First-principles data

1. InRh12Sb10Se13(101) surface (P1, triclinic): RPBE H adsorption energy (RPBE) -0.14 eV
2. Rh2InAl (Fm-3m), (110) surface: RPBE H adsorption energy (RPBE) -0.39 eV